Simulation summary

Q: What does LDA give for a (010)-oriented surface of CuAuTe (Cmcm, orthorhombic) (8.9 Å thick film)?
A: The E_vac − EF is 4.33 eV.

Task: estimate the PBE result for the (0001) surface of TaGeSi (P3212) (8.9 Å film).
Answer: E_vac − EF 4.29 eV

Task: estimate the PBE result for a (11-20)-oriented surface of hexagonal molybdenum monophosphide (6.5 Å thick film).
Answer: E_vac − EF 4.55 eV

Q: What does PBE give for a (010)-oriented surface of W2Mo (Fmmm, orthorhombic) (11.1 Å thick film)?
A: The E_vac − EF is 4.71 eV.

Task: estimate the PBE result for a (100)-oriented surface of Co2NiAl (I4/mmm, tetragonal) (3.6 Å thick film).
Answer: E_vac − EF 4.47 eV

Task: estimate the LDA result for a 2D sheet of MoPI (P63mc, hexagonal) (4-layer slab) (remark: doubtful).
Answer: E_vac − EF 3.69 eV

Task: estimate the RPBE result for a (110)-oriented surface of ZrTiSi4 (F222, orthorhombic) (4.3 Å thick film).
Answer: E_vac − EF 3.45 eV

Q: What does PBE give for a sheet of Fe2SSe (P4mm) (1 layer) (remark: doubtful)?
A: The E_vac − EF is 4.29 eV.

Q: What does PBE give for a (111)-oriented surface of W (wolfram) (Im-3m, cubic) (5.5 Å thick film)?
A: The E_vac − EF is 3.76 eV.
In experiments on the (111) surface of W (Im-3m), the work function is 4.6 eV ((111) face, clean substrate before CO adsorption).

Task: estimate the r2SCAN result for a (10-10)-oriented surface of α-nickel sulphide (9.0 Å thick film).
Answer: E_vac − EF 5.52 eV

Q: What does revPBE give for a (001) film of NiSi (about 11 Å thick, with Pt for the outermost Ni)?
A: The E_vac − EF is 4.52 eV.

Task: estimate the LDA result for the (110) surface of FeNiS4 (P2/m) (8.1 Å film) (remark: doubtful).
Answer: E_vac − EF 5.01 eV